DFT results

Calculations on Sr2ScV2O9 (space group No. 11) with DFT (r2SCAN) yield a D_calc of 3.98 g cm⁻³, an energy relative to the most stable decomposition products of 94 meV per atom and an E_coh of 6.02 eV atom⁻¹.
Calculations on RbBa2Ca2H9 (space group No. 166) with r2SCAN+rVV10 yield a magnetic moment per atom of 0.0 μ_B/atom.